Calculations on an O atom (bonded to 2 In and 1 Zn; to 4 In without the defect; 2.53 Å from the defect) at interstitial H (charge -1; as H on metal; nearest metals In at 1.9 Å, In at 1.9 Å, In at 2.8 Å, Zn at 3.0 Å and Zn at 3.2 Å) in amorphous 5:1:6 indium-gallium-zinc oxide with HSE06 on r²SCAN geometries (remark: such values missed their lab check; a learned potential made the glass; usually not the lowest form at this charge) yield a ¹⁷O C_Q of -4.55 MHz.

Calculations on an O atom (bonded to 3 In and 1 Zn; 2.76 Å from the defect) at an O vacancy (charge 0; the missing O was bonded to 3 In; nearest metals In at 1.8 Å, In at 2.3 Å, In at 2.3 Å, Ga at 3.6 Å and Zn at 3.6 Å) in amorphous InGaZnO4 with a low mass density of 5.53 g cm⁻³ with LAK on r²SCAN geometries (remark: such values missed their lab check; a learned potential made the glass) yield a ¹⁷O C_Q of 3.05 MHz.

Calculations on an O atom (bonded to 4 Zn; 3.86 Å from the defect) at interstitial H (charge +1; as a hydroxyl; nearest metals Zn at 2.4 Å, Zn at 2.6 Å, Zn at 2.6 Å, Zn at 2.6 Å and Zn at 2.7 Å) in amorphous ternary oxide containing gallium and zinc in a mole ratio of 1 to 5 with LAK on r²SCAN geometries (remark: such values missed their lab check; a learned potential made the glass) yield a ¹⁷O C_Q of 2.67 MHz.

Calculations on an O atom (bonded to 1 In, 1 Ga and 1 Zn; 1.62 Å from the defect) at interstitial H (charge -1; as a hydroxyl; nearest metals Zn at 2.3 Å, Zn at 2.3 Å, Ga at 2.5 Å, Ga at 2.8 Å and In at 3.0 Å) in amorphous In-Ga-Zn oxide (In:Ga:Zn = 1:1:2) with r2SCAN (remark: such values missed their lab check; a learned potential made the glass; metals trap two of the electrons, and in HSE06 such forms are almost never as stable as charge +1) yield a ¹⁷O C_Q of 4.65 MHz and a η_Q of 0.24.

Calculations on an O atom (bonded to 3 Ga; 3.57 Å from the defect) at an O vacancy holding two H (charge +2; as one H on metal and a hydroxyl; the missing O was bonded to 1 In and 2 Ga; nearest metals Ga at 1.6 Å, Ga at 2.0 Å, In at 2.6 Å, Ga at 3.2 Å and Ga at 3.3 Å) in amorphous In-Ga-Zn oxide (In:Ga:Zn = 1:4:1) with HSE06 on r²SCAN geometries (remark: such values missed their lab check; a learned potential made the glass) yield a ¹⁷O C_Q of 4.15 MHz.

With LAK on r²SCAN geometries, we obtain for an O atom (bonded to 1 In and 3 Zn at 1.89 to 2.48 Å) in amorphous 1:1:4 indium-gallium-zinc oxide (quenched sample no. 4, free of defects) (remark: such values missed their lab check; a learned potential made the glass) a ¹⁷O C_Q of 3.53 MHz.

With r2SCAN, we obtain for an O atom (bonded to 4 In; 3.37 Å from the defect) at an O vacancy holding one H (charge +1; as H on metal; the missing O was bonded to 4 In; nearest metals In at 2.2 Å, In at 2.2 Å, In at 2.4 Å, In at 2.6 Å and In at 3.6 Å) in In2O3 in the amorphous state (remark: such values missed their lab check; a learned potential made the glass; includes a lasting rearrangement of the glass) a ¹⁷O C_Q of -1.78 MHz and a η_Q of 0.61.

With HSE06 on r²SCAN geometries, we obtain for an O atom (bonded to 2 In and 2 Ga; to 1 In and 3 Ga without the defect; 3.93 Å from the defect) at interstitial H (charge +1; as a hydroxyl; nearest metals Ga at 2.3 Å, Zn at 2.4 Å, Ga at 2.8 Å, In at 3.1 Å and Zn at 3.2 Å) in amorphous 4:2:3 indium-gallium-zinc oxide (remark: such values missed their lab check; a learned potential made the glass) a ¹⁷O C_Q of -3.04 MHz.

With LAK on r²SCAN geometries, we obtain for an O atom (bonded to 3 In and 1 Zn; 3.97 Å from the defect) at an O vacancy holding one H (charge -1; as H on metal; the missing O was bonded to 2 In and 2 Zn; nearest metals Zn at 1.8 Å, In at 2.0 Å, In at 2.3 Å, Zn at 2.4 Å and Zn at 3.3 Å) in amorphous ternary oxide containing indium and zinc in a mole ratio of 1 to 3 (remark: such values missed their lab check; a learned potential made the glass; it may ionize in a larger cell; metals trap two of the electrons, and in HSE06 such forms are almost never as stable as charge +1) a ¹⁷O C_Q of 1.74 MHz.

With LAK on r²SCAN geometries, we obtain for an O atom (bonded to 3 In and 1 Zn; to 3 In without the defect; 3.89 Å from the defect) at an O vacancy (charge +2; the missing O was bonded to 2 In, 1 Ga and 1 Zn; nearest metals In at 2.3 Å, In at 2.3 Å, Zn at 2.5 Å, Ga at 2.9 Å and In at 3.3 Å) in amorphous 5:1:3 indium-gallium-zinc oxide (remark: such values missed their lab check; a learned potential made the glass; the structure isn't a minimum in HSE06; includes a lasting rearrangement of the glass) a ¹⁷O C_Q of -2.45 MHz.

With LAK on r²SCAN geometries, we obtain for an O atom (bonded to 1 In and 3 Zn at 2.00 to 2.18 Å) in amorphous ternary oxide containing indium and zinc in a mole ratio of 1 to 5 (quenched sample no. 1, free of defects) (remark: such values missed their lab check; a learned potential made the glass) a ¹⁷O C_Q of 5.42 MHz.

Calculations on an O atom (bonded to 2 In and 1 Ga; 3.76 Å from the defect) at an O vacancy (charge 0; the missing O was bonded to 1 In and 2 Ga; nearest metals Ga at 1.4 Å, In at 1.9 Å, Ga at 2.0 Å, In at 3.5 Å and In at 3.6 Å) in amorphous 4:1:1 indium-gallium-zinc oxide with r2SCAN (remark: such values missed their lab check; a learned potential made the glass) yield a ¹⁷O C_Q of 4.89 MHz and a η_Q of 0.77.

With HSE06 on r²SCAN geometries, we obtain for an O atom (bonded to 2 In and 1 Ga; 3.26 Å from the defect) at an O vacancy (charge 0; the missing O was bonded to 2 In and 1 Ga; nearest metals In at 1.8 Å, In at 2.3 Å, Ga at 2.6 Å, Ga at 3.0 Å and Ga at 3.3 Å) in amorphous 3:2:1 indium-gallium-zinc oxide (remark: such values missed their lab check; a learned potential made the glass; it may ionize in a larger cell) a ¹⁷O C_Q of 4.91 MHz.

Calculations on an O atom (bonded to 1 Ga and 2 Zn; 2.98 Å from the defect) at an O vacancy holding one H (charge +1; as H on metal; the missing O was bonded to 1 Ga and 3 Zn; nearest metals Zn at 1.8 Å, Zn at 1.9 Å, Zn at 2.3 Å, Ga at 2.8 Å and Zn at 3.3 Å) in amorphous 1:3:6 indium-gallium-zinc oxide with r2SCAN (remark: such values missed their lab check; a learned potential made the glass) yield a ¹⁷O C_Q of 5.85 MHz and a η_Q of 0.24.

With HSE06 on r²SCAN geometries, we obtain for an O atom (bonded to 1 In, 1 Ga and 2 Zn at 1.89 to 2.23 Å) in amorphous 1:3:2 indium-gallium-zinc oxide (quenched sample no. 7, free of defects) (remark: such values missed their lab check; a learned potential made the glass) a ¹⁷O C_Q of 3.05 MHz.

With r2SCAN, we obtain for an O atom (bonded to 2 In and 2 Zn at 1.98 to 2.21 Å) (the lower in coupling of 2 such) in amorphous 3:1:2 indium-gallium-zinc oxide (quenched sample no. 2, free of defects) (remark: such values missed their lab check; a learned potential made the glass) a ¹⁷O C_Q of -1.69 MHz and a η_Q of 0.70.

With LAK on r²SCAN geometries, we obtain for an O atom (bonded to 4 In; 3.49 Å from the defect) at an O vacancy (charge +2; the missing O was bonded to 3 In and 1 Zn; nearest metals Zn at 2.3 Å, In at 2.3 Å, In at 2.4 Å, In at 2.7 Å and Zn at 3.1 Å) in amorphous 10:1:1 indium-gallium-zinc oxide (remark: such values missed their lab check; a learned potential made the glass) a ¹⁷O C_Q of 0.87 MHz.

Calculations on an O atom (bonded to 3 Ga; 3.94 Å from the defect) at interstitial H (charge -1; as a hydroxyl; nearest metals Ga at 2.4 Å, Ga at 2.7 Å, Ga at 3.6 Å, Ga at 3.7 Å and Ga at 3.7 Å) in Ga2O3 in the amorphous state with HSE06 on r²SCAN geometries (remark: such values missed their lab check; a learned potential made the glass; metals trap two of the electrons, and in HSE06 such forms are almost never as stable as charge +1) yield a ¹⁷O C_Q of 5.88 MHz.

Calculations on an O atom (bonded to 1 In and 2 Ga; 2.74 Å from the defect) at interstitial H (charge -1; as a hydroxyl; nearest metals In at 2.6 Å, In at 2.6 Å, Ga at 2.6 Å, In at 3.0 Å and In at 3.1 Å) in amorphous 2:1:1 indium-gallium-zinc oxide with LAK on r²SCAN geometries (remark: such values missed their lab check; a learned potential made the glass; it may ionize in a larger cell; metals trap two of the electrons, and in HSE06 such forms are almost never as stable as charge +1; includes a lasting rearrangement of the glass) yield a ¹⁷O C_Q of 4.64 MHz.

Calculations on an O atom (bonded to 1 In and 2 Ga; 2.31 Å from the defect) at an O vacancy holding two H (charge +2; as one H on metal and a hydroxyl; the missing O was bonded to 1 In and 2 Ga; nearest metals Ga at 1.8 Å, Ga at 1.9 Å, In at 2.4 Å, Ga at 3.4 Å and In at 3.8 Å) in amorphous In-Ga oxide (In:Ga = 1:1) with HSE06 on r²SCAN geometries (remark: such values missed their lab check; a learned potential made the glass) yield a ¹⁷O C_Q of 4.55 MHz.

Calculations on an O atom (bonded to 3 In and 1 Zn at 2.00 to 2.19 Å) in amorphous 2:2:1 indium-gallium-zinc oxide (quenched sample no. 3, free of defects) with r2SCAN (remark: such values missed their lab check; a learned potential made the glass) yield a ¹⁷O C_Q of 1.34 MHz and a η_Q of 0.61.

Calculations on an O atom (bonded to 1 Ga and 3 Zn; 2.60 Å from the defect) at interstitial H (charge -1; as H on metal; nearest metals Zn at 1.7 Å, Zn at 1.8 Å, Zn at 1.9 Å, Ga at 3.1 Å and Ga at 3.5 Å) in amorphous ternary oxide containing gallium and zinc in a mole ratio of 2 to 1 with HSE06 on r²SCAN geometries (remark: such values missed their lab check; a learned potential made the glass; usually not the lowest form at this charge; includes a lasting rearrangement of the glass) yield a ¹⁷O C_Q of -3.70 MHz.

Calculations on an O atom (neighbours Zn at 1.98 Å (which has 5 O), Zn at 2.12 Å (4 O), In at 2.14 Å (6 O), In at 2.23 Å (5 O); 3.48 Å from the defect) at an O vacancy holding one H (charge +1; as H on metal; the missing O was bonded to 2 In and 1 Zn; nearest metals In at 1.8 Å, Zn at 1.9 Å, In at 2.1 Å, In at 3.3 Å and Zn at 3.4 Å) in amorphous 3:1:1 indium-gallium-zinc oxide with LAK on r²SCAN geometries (remark: such values missed their lab check; a learned potential made the glass; includes a lasting rearrangement of the glass) yield a ¹⁷O C_Q of 2.30 MHz and a η_Q of 0.75.

Calculations on an O atom (bonded to 2 In and 2 Zn at 1.97 to 2.19 Å) in amorphous ternary oxide containing indium and zinc in a mole ratio of 1 to 1 (quenched sample no. 1, free of defects) with HSE06 on r²SCAN geometries (remark: such values missed their lab check; a learned potential made the glass) yield a ¹⁷O C_Q of -1.18 MHz.